At the DFT-r2SCAN level, Pt6RhNi2 [C2/m, No. 12] shows a η of the EFG at Rh of 0.01.

At the r2SCAN with HSE06 band edges level, a hydrogen interstitial in matlockite-type SrClF (remark: further charges may be stable) shows a ZPL position for hole capture by a center of charge -1 of 4.50 eV, a lattice relaxation energy for hole capture by the -1 charge state of 1.48 eV, a ⟨ħω⟩ (h⁺ capture, initial q = -1) of 40 meV, a lower bound on the electron–phonon coupling strength (Huang–Rhys S) for hole capture at defect charge -1 of 37.3, a classical energy barrier for hole capture by multiphonon emission at charge -1 of 1.54 eV and a luminescence peak if a centre of charge -1 captures a hole radiatively of 3.02 eV.

At the HSE06+SOC level, free holes in CuZrSiAs [P4/nmm, No. 129] shows a thermopower at 300 K for a doping level of 1e+18 cm⁻³ of -6 uV/K, a thermopower at 300 K for a doping level of 1e+19 cm⁻³ of -6 uV/K, a thermopower at 300 K for a doping level of 1e+20 cm⁻³ of -6 uV/K and a thermopower at 300 K for a doping level of 1e+21 cm⁻³ of -13 uV/K.

At the r2SCAN+SOC level, Ga3Co2Sc2 [C2/m, No. 12] shows a magnetic anisotropy constant K of 0.010 MJ/m³ and an E_MCA of 0.0034 meV per magnetic atom.

At the r2SCAN+SOC level, O3-CrKS2 shows a Cr orbital moment for magnetization along the c axis of -0.017 μ_B and an orbital moment per Cr atom (M ∥ a) of -0.017 μ_B.

At the DFT-r2SCAN level, Cr2S3 [P21/m] shows a Neel temperature of 122 K, a Weiss constant θ of -20 K, a highest magnon speed of 8.2 km s⁻¹ and a lowest magnon velocity of 1.5 km s⁻¹. In experiments on Cr2S3 (hexagonal), the Néel temperature is 125 K. In experiments on Cr2S3 (β, R-3), the Curie-Weiss temperature is -636 K.

According to r2SCAN+U, Bi2MnTeO8 [C2/m] has a plasma energy of 1.28 eV, a Fermi-surface rms average of v_F of 2.60 ×10⁵ m/s, a ρ_0 × λ of 80.7 ×10⁻¹⁶ Ω m², a lowest plasma frequency ω_p of 0.63 eV, a largest principal plasma frequency of 1.67 eV and a ρλ along the most favorable axis of 49.1 ×10⁻¹⁶ Ω m².

At the DFT-r2SCAN level, the 193Ir Mössbauer effect in Ga5Ir2La [Immm, No. 71] shows a quadrupole splitting (QS) at the Ir site of -1.15 mm/s, a V_zz(Ir) of -7.43 ×10²¹ V/m² and a η of the EFG at Ir of 0.09.

According to r2SCAN with HSE06 band edges, an aluminum dopant on a germanium site in Na4GeO4 [P-1, No. 2] (in the growth that favours it most) (remark: further charges may be stable) has a formation energy at the VBM for charge state +1 of 0.43 eV, a formation energy at the VBM for charge state 0 of 0.33 eV and a formation energy at the VBM for charge state -1 of 2.92 eV.

At the r2SCAN+SOC level, Li3P7 [P212121, No. 19] shows an intrinsic Seebeck coefficient at 900 K with DOS scattering of 625 uV/K.

At the DFT-r2SCAN level, the 197Au Mössbauer effect in ZnAuZr [Immm, No. 71] shows a quadrupole splitting (QS) at the Au site of 2.87 mm/s, a V_zz(Au) of 27.1 ×10²¹ V/m² and a η of the EFG at Au of 0.01.

At the r2SCAN+U level, NiNa3F6 [P21/c, No. 14] shows a number of 3d electrons per nickel atom in filled states of 7.9, a barycentre of the filled part of the Ni 3d band referenced to the valence band edge E_v of -3.22 eV, a number of 2p electrons per fluorine atom in filled states of 5.7 and a barycentre of the filled part of the F 2p band referenced to the valence band edge E_v of -2.53 eV.

According to r2SCAN+rVV10 shifted to the HSE06 gap, K3UV2Se6 [C2/m] has a 589 nm absorption coefficient due to k-conserving transitions of 25 per μm.

According to r2SCAN+SOC, RuSnMnO6 [P42nm, No. 102] has a Mn orbital moment for magnetization along the c axis of -0.014 μ_B, a Ru orbital moment for magnetization along the c axis of 0.034 μ_B, an orbital moment per Mn atom (M ∥ a) of -0.014 μ_B and an orbital moment per Ru atom (M ∥ a) of 0.009 μ_B.

According to r2SCAN with HSE06 band edges, O vacancy in Ba2GaNbO6 [Fm-3m] has an E_CBM - E(−1/−2) of 0.25 eV.

According to HSE06+SOC, free holes in Lu2O4 [C2/m, No. 12] has a thermopower at 300 K for a doping level of 1e+18 cm⁻³ of 649 uV/K, a thermopower at 300 K for a doping level of 1e+19 cm⁻³ of 451 uV/K, a thermopower at 300 K for a doping level of 1e+20 cm⁻³ of 254 uV/K and a thermopower at 300 K for a doping level of 1e+21 cm⁻³ of 86 uV/K.

According to r2SCAN+SOC, KHC3O2 [P21/c] (remark: The holes are so heavy that they may hop rather than move in bands, which the calculation assumes) has an undoped Seebeck coefficient at 900 K of -379 uV/K.

At the DFT-r2SCAN level, AuGdAs2 [Pnma, No. 62] shows an unsigned quadrupole coupling constant (QCC) of Au of 161 MHz and a highest nuclear quadrupole resonance frequency of gold of 80.8 MHz.

According to r2SCAN+SOC, Co6TiP4 [P-6m2, No. 187] has a Ti orbital moment for magnetization along the c axis of 0.006 μ_B and an orbital moment per Ti atom (M ∥ a) of 0.009 μ_B.

At the DFT-r2SCAN level, the 197Au Mössbauer effect in AuCoLa2N [P4/mmm, No. 123] shows a quadrupole splitting (QS) at the Au site of -0.46 mm/s, a V_zz(Au) of -4.30 ×10²¹ V/m² and a η of the EFG at Au of 0.06.

At the DFT-r2SCAN level, AuPdRhBa6 [P-31c, No. 163] shows an unsigned quadrupole coupling constant (QCC) of Au of 26.5 MHz and a highest nuclear quadrupole resonance frequency of gold of 13.3 MHz.

At the r2SCAN+rVV10 level, P-43m Cu3TaS4(100) on I-4 ZnAl2Se4(001) shows a separation work of 0.68 J/m2 and a dipole-induced potential shift at the interface of -0.95 eV.

According to r2SCAN with HSE06 band edges, Nb on Hf's site in Hf2ON2 [P1] (site 1a at 0.51 0.0 0.49, in the growth that favours it most) has a formation energy at the VBM for charge state +1 of -1.45 eV, a formation energy at the VBM for charge state 0 of 1.19 eV and a formation energy at the VBM for charge state -1 of 3.96 eV.

At the r2SCAN+SOC level, PtFeV6 [Amm2, No. 38] shows a Fe orbital moment for magnetization along the b axis of 0.045 μ_B and an orbital moment per Pt atom (M ∥ a) of 0.010 μ_B.

According to DFT-r2SCAN, InRbP2O7 [P21/c, No. 14] (at 300 K) has a lattice contribution to the thermal conductivity of 0.96 W/(m·K), an isotopically pure lattice thermal conductivity of 0.96 W/(m·K), a lattice thermal conductivity at a grain size of 100 nm of 0.90 W/(m·K), a thermal diffusivity of the lattice of 0.51 mm²/s and a heat-capacity-weighted anharmonic linewidth-to-frequency ratio in percent of 4.2.

At the DFT-r2SCAN level, Pt2IrNi8 [P-1, No. 2] shows a V_zz(Ir) of -5.62 ×10²¹ V/m², a η of the EFG at Ir of 0.99, an unsigned quadrupole coupling constant (QCC) of Ir of 111 MHz, a highest nuclear quadrupole resonance frequency of iridium of 63.9 MHz, a V_zz(Pt) of -4.72 ×10²¹ V/m² and a η of the EFG at Pt of 0.56.

At the DFT-r2SCAN level, Pt2Rh4Zr2B [I4/mmm, No. 139] shows a V_zz(Pt) of -8.45 ×10²¹ V/m², a η of the EFG at Pt of 0.00, a V_zz(B) of 0.15 ×10²¹ V/m², an unsigned quadrupole coupling constant (QCC) of B of 0.148 MHz and a highest nuclear quadrupole resonance frequency of boron of 0.074 MHz.

At the DFT-r2SCAN level, IrTi6As2 [P-62m, No. 189] shows a V_zz(Ir) of 44.6 ×10²¹ V/m², a η of the EFG at Ir of 0.01, an unsigned quadrupole coupling constant (QCC) of Ir of 879 MHz and a highest nuclear quadrupole resonance frequency of iridium of 440 MHz.

At the r2SCAN+rVV10 level, Ho2Te5 [Cmcm] shows a VLT (10 nm film) of 59 %.

According to DFT-r2SCAN, rhombohedral AlBiO3 has a thermal pressure slope ∂P_th/∂T along a at 300 K of 3.3 MPa/K, a thermal pressure coefficient along the b axis at 300 K of 3.3 MPa/K and a temperature derivative of thermal pressure in the c direction at 300 K of 2.3 MPa/K.

According to r2SCAN+rVV10, NbIr(100) deposited on ZnGa2O4(100) (remark: this method failed a lab check: work of separation) has a separation work of 3.01 J/m2.

According to DFT-r2SCAN, Sn3Au2Ca3 [Cmcm, No. 63] has a V_zz(Au) of 17.3 ×10²¹ V/m², a η of the EFG at Au of 0.27, an unsigned quadrupole coupling constant (QCC) of Au of 229 MHz and a highest nuclear quadrupole resonance frequency of gold of 116 MHz.